| crystal | system | theory | remark | result |
|---|---|---|---|---|
| cubic O3Sc2 | F–Mg complex (FO–MgSc), most stable configuration of each charge state | hybrid DFT (HSE06) | the pair may not be bound; not checked against measurements | change in formation energy at a hydrostatic volume change of -1.5% (charge -2, Fermi level at the valence band top) 79 meV; change in formation energy at a hydrostatic volume change of +1.5% (charge -2, Fermi level at the valence band top) -88 meV; change in formation energy at -2% biaxial strain in the (001) plane in the most favourable orientation (charge -2, Fermi level at the valence band top) -37 meV; change in formation energy at +2% biaxial strain in the (001) plane in the most favourable orientation (charge -2, Fermi level at the valence band top) -330 meV; change in formation energy at -1% strain under uniaxial stress along [110] in the most favourable orientation (charge -2, Fermi level at the valence band top) -23 meV; change in formation energy at +1% strain under uniaxial stress along [110] in the most favourable orientation (charge -2, Fermi level at the valence band top) -78 meV |
| zircon (O4SiZr) | Y–H complex (Y_Zr–H_i), most stable configuration of each charge state | DFT (r2SCAN) | the pair may not be bound; not checked against measurements | lowest principal value of the elastic dipole (positive if it expands the crystal) (charge -2, Fermi level at the valence band top) 10.0 eV; middle principal value of the elastic dipole (positive if it expands the crystal) (charge -2, Fermi level at the valence band top) 16.6 eV; highest principal value of the elastic dipole (positive if it expands the crystal) (charge -2, Fermi level at the valence band top) 25.3 eV |